- monoclinic Au5Ag2 (C2/c, no. 15): HSE06 (remark: doubtful: it includes the strain energy of another functional's geometry) E_form -0.03 eV per atom
- Pt5Cu2Ga (Pbam), (100) surface, 8.1 Å film: GGA-PBEsol surface energy 2.14 J m-2
- SrAuAs (P-6m2), (11-20) surface, 6.7 Å film: r²SCAN surface energy 0.84 J m-2
- hexagonal TiPdGe (P6_3mc, no. 186), (11-20) surface, 8.4 Å film: HSE06 E_vac − E_F 4.28 eV
- monoclinic RhPt2Pd8 (C2/m, no. 12), (001) surface, 11.8 Å film: HSE06 density of electronic states g(E) within roughly 0.2 eV on either side of the Fermi level 1.091 states/eV per atom
- rhombohedral Cu2TeBr6 (R-3, no. 148), free-standing 2D crystal, 2 layers: r2SCAN+D3(BJ) E_vac − E_CBM 4.54 eV
- hexagonal ScNi6P4 (P-6m2, no. 187), neutral P vacancy (V_P) (6-fold site), 33-atom cell: HSE06 density of electronic states g(E) within roughly 0.4 eV on either side of the Fermi level 0.331 states/eV per atom
- TiNb2Sn (F-43m): r²SCAN lattice parameter along the a axis 6.633 angstrom, crystallographic density D_x 8.021 g/cm^3, average distance from each atom to its closest neighbor 2.872 angstrom, minimum interatomic distance 2.872 angstrom